First-principles data

When LiLaBiH in No. 129 is calculated with r²SCAN shifted to the HSE06 gap, the calculated absorption threshold measured from the band-gap energy is 0.57 eV, the direct-transition absorption onset at α = 10 × 10⁴ cm⁻¹ is 1.28 eV, the absorption coefficient at 589 nm from direct transitions is 43 per μm and the ideal PCE at 0.5 μm absorber thickness (direct transitions only) is 9.6 %.
When Tl<sub>3</sub>PaSn<sub>2</sub>S<sub>6</sub> in No. 12 is calculated with r²SCAN+rVV10 shifted to the HSE06 gap, the calculated absorption threshold measured from the band-gap energy is 0.29 eV, the direct-transition absorption onset at α = 10 × 10⁴ cm⁻¹ is 2.52 eV, the absorption coefficient at 589 nm from direct transitions is 1.2 per μm and the ideal PCE at 0.5 μm absorber thickness (direct transitions only) is 18.8 %.
We ran r²SCAN+rVV10 shifted to the HSE06 gap on C<sub>10</sub>H<sub>6</sub>Cl<sub>3</sub>NO<sub>2</sub>S in No. 2 and found that its calculated absorption threshold measured from the band-gap energy is 0.04 eV, its direct-transition absorption onset at α = 10 × 10⁴ cm⁻¹ is 2.20 eV, its absorption coefficient at 589 nm from direct transitions is 0.00 per μm and its ideal PCE at 0.5 μm absorber thickness (direct transitions only) is 15.1 %.
We ran r²SCAN shifted to the HSE06 gap on Na3LiHf2Se6 in C2/m and found that its calculated absorption threshold measured from the band-gap energy is 0.59 eV, its direct-transition absorption onset at α = 10 × 10⁴ cm⁻¹ is 2.95 eV, its absorption coefficient at 589 nm from direct transitions is 0.00 per μm and its ideal PCE at 0.5 μm absorber thickness (direct transitions only) is 5.4 %.
We ran r²SCAN+rVV10 shifted to the HSE06 gap on CrSeBr in No. 156 and found that its calculated absorption threshold measured from the band-gap energy is 0.53 eV, its direct-transition absorption onset at α = 10 × 10⁴ cm⁻¹ is 2.73 eV, its absorption coefficient at 589 nm from direct transitions is 0.00 per μm and its ideal PCE at 0.5 μm absorber thickness (direct transitions only) is 8.7 %.
When KNaPb<sub>2</sub>Br<sub>6</sub> in No. 146 is calculated with r²SCAN shifted to the HSE06 gap + SOC, the calculated absorption threshold measured from the band-gap energy is 0.04 eV, the direct-transition absorption onset at α = 10 × 10⁴ cm⁻¹ is 3.19 eV, the absorption coefficient at 589 nm from direct transitions is 0.00 per μm and the ideal PCE at 0.5 μm absorber thickness (direct transitions only) is 12.0 %.
We ran r²SCAN+rVV10 shifted to the HSE06 gap on Ba<sub>3</sub>In<sub>2</sub>P<sub>4</sub> in No. 58 and found that its calculated absorption threshold measured from the band-gap energy is 0.29 eV, its direct-transition absorption onset at α = 10 × 10⁴ cm⁻¹ is 2.34 eV, its absorption coefficient at 589 nm from direct transitions is 6.8 per μm and its ideal PCE at 0.5 μm absorber thickness (direct transitions only) is 27.4 %.
When RbAgTe in Pmma is calculated with r²SCAN+rVV10 shifted to the HSE06 gap, the calculated absorption threshold measured from the band-gap energy is 0.65 eV, the direct-transition absorption onset at α = 10 × 10⁴ cm⁻¹ is 2.76 eV, the absorption coefficient at 589 nm from direct transitions is 0.017 per μm and the ideal PCE at 0.5 μm absorber thickness (direct transitions only) is 8.4 %.
We ran r²SCAN shifted to the HSE06 gap on LiPaCS in No. 166 and found that its calculated absorption threshold measured from the band-gap energy is 0.60 eV, its direct-transition absorption onset at α = 10 × 10⁴ cm⁻¹ is 1.80 eV, its absorption coefficient at 589 nm from direct transitions is 14 per μm and its ideal PCE at 0.5 μm absorber thickness (direct transitions only) is 19.7 %.
When KNa<sub>2</sub>P in No. 59 is calculated with r²SCAN+rVV10 shifted to the HSE06 gap, the calculated absorption threshold measured from the band-gap energy is 0.18 eV, the direct-transition absorption onset at α = 10 × 10⁴ cm⁻¹ is 2.10 eV, the absorption coefficient at 589 nm from direct transitions is 10 per μm and the ideal PCE at 0.5 μm absorber thickness (direct transitions only) is 27.0 %.
When KRhF<sub>5</sub> in No. 74 is calculated with r²SCAN shifted to the HSE06 gap, the calculated absorption threshold measured from the band-gap energy is 0.47 eV, the direct-transition absorption onset at α = 10 × 10⁴ cm⁻¹ is 3.35 eV, the absorption coefficient at 589 nm from direct transitions is 0.00 per μm and the ideal PCE at 0.5 μm absorber thickness (direct transitions only) is 2.3 %.
When CsCd<sub>4</sub>P<sub>3</sub> in No. 123 is calculated with r²SCAN+rVV10 shifted to the HSE06 gap, the calculated absorption threshold measured from the band-gap energy is 0.24 eV, the direct-transition absorption onset at α = 10 × 10⁴ cm⁻¹ is 2.24 eV, the absorption coefficient at 589 nm from direct transitions is 7.2 per μm and the ideal PCE at 0.5 μm absorber thickness (direct transitions only) is 26.5 %.
When MgV<sub>2</sub>O<sub>4</sub> in No. 1 is calculated with r²SCAN+U shifted to the HSE06 gap, the calculated absorption threshold measured from the band-gap energy is 0.41 eV, the direct-transition absorption onset at α = 10 × 10⁴ cm⁻¹ is 3.09 eV, the absorption coefficient at 589 nm from direct transitions is 0.00 per μm and the ideal PCE at 0.5 μm absorber thickness (direct transitions only) is 7.6 %.
We ran r²SCAN shifted to the HSE06 gap on Ca<sub>2</sub>CdN<sub>2</sub> in No. 139 and found that its calculated absorption threshold measured from the band-gap energy is 1.21 eV, its direct-transition absorption onset at α = 10 × 10⁴ cm⁻¹ is 2.71 eV, its absorption coefficient at 589 nm from direct transitions is 1.1 per μm and its ideal PCE at 0.5 μm absorber thickness (direct transitions only) is 7.3 %.
When BaP2 in Pc is calculated with r²SCAN+rVV10 shifted to the HSE06 gap, the calculated absorption threshold measured from the band-gap energy is 0.38 eV, the direct-transition absorption onset at α = 10 × 10⁴ cm⁻¹ is 1.99 eV, the absorption coefficient at 589 nm from direct transitions is 16 per μm and the ideal PCE at 0.5 μm absorber thickness (direct transitions only) is 25.6 %.
We ran r²SCAN+rVV10 shifted to the HSE06 gap on InGeAsS in No. 156 and found that its calculated absorption threshold measured from the band-gap energy is 0.10 eV, its direct-transition absorption onset at α = 10 × 10⁴ cm⁻¹ is 2.12 eV, its absorption coefficient at 589 nm from direct transitions is 8.5 per μm and its ideal PCE at 0.5 μm absorber thickness (direct transitions only) is 27.4 %.
We ran r²SCAN+rVV10 shifted to the HSE06 gap on SrCa<sub>2</sub>SnTe<sub>4</sub> in No. 10 and found that its calculated absorption threshold measured from the band-gap energy is 0.15 eV, its direct-transition absorption onset at α = 10 × 10⁴ cm⁻¹ is 2.75 eV, its absorption coefficient at 589 nm from direct transitions is 0.00 per μm and its ideal PCE at 0.5 μm absorber thickness (direct transitions only) is 13.8 %.
We ran r²SCAN+U shifted to the HSE06 gap on FrUI6 in C2 and found that its calculated absorption threshold measured from the band-gap energy is 0.05 eV, its direct-transition absorption onset at α = 10 × 10⁴ cm⁻¹ is 2.03 eV, its absorption coefficient at 589 nm from direct transitions is 12 per μm and its ideal PCE at 0.5 μm absorber thickness (direct transitions only) is 26.4 %.
When Cs2La2CeS6 in C2/m is calculated with r²SCAN+rVV10 shifted to the HSE06 gap, the calculated absorption threshold measured from the band-gap energy is 0.15 eV, the direct-transition absorption onset at α = 10 × 10⁴ cm⁻¹ is 2.91 eV, the absorption coefficient at 589 nm from direct transitions is 0.00 per μm and the ideal PCE at 0.5 μm absorber thickness (direct transitions only) is 8.5 %.
We ran r²SCAN+rVV10 shifted to the HSE06 gap on BaTeSe in No. 5 and found that its calculated absorption threshold measured from the band-gap energy is 0.28 eV, its direct-transition absorption onset at α = 10 × 10⁴ cm⁻¹ is 1.67 eV and its ideal PCE at 0.5 μm absorber thickness (direct transitions only) is 26.6 %.
We ran r²SCAN+U+rVV10 shifted to the HSE06 gap on Ti<sub>2</sub>IBrCl<sub>2</sub> in No. 31 and found that its calculated absorption threshold measured from the band-gap energy is 0.12 eV, its direct-transition absorption onset at α = 10 × 10⁴ cm⁻¹ is 4.95 eV, its absorption coefficient at 589 nm from direct transitions is 0.00 per μm and its ideal PCE at 0.5 μm absorber thickness (direct transitions only) is 7.2 %.
When K3Sm2TbTe6 in C2/m is calculated with r²SCAN+rVV10 shifted to the HSE06 gap (remark: 4f levels left out), the calculated absorption threshold measured from the band-gap energy is 0.89 eV, the direct-transition absorption onset at α = 10 × 10⁴ cm⁻¹ is 2.86 eV, the absorption coefficient at 589 nm from direct transitions is 0.00 per μm and the ideal PCE at 0.5 μm absorber thickness (direct transitions only) is 4.9 %.
When TlAg<sub>2</sub>SnBr<sub>8</sub> in No. 2 is calculated with r²SCAN+rVV10 shifted to the HSE06 gap, the calculated absorption threshold measured from the band-gap energy is 0.15 eV, the direct-transition absorption onset at α = 10 × 10⁴ cm⁻¹ is 0.68 eV and the ideal PCE at 0.5 μm absorber thickness (direct transitions only) is 13.2 %.
When Ba<sub>3</sub>Al<sub>2</sub>N<sub>4</sub> in No. 15 is calculated with r²SCAN shifted to the HSE06 gap, the calculated absorption threshold measured from the band-gap energy is 0.23 eV, the direct-transition absorption onset at α = 10 × 10⁴ cm⁻¹ is 2.84 eV, the absorption coefficient at 589 nm from direct transitions is 0.00 per μm and the ideal PCE at 0.5 μm absorber thickness (direct transitions only) is 11.7 %.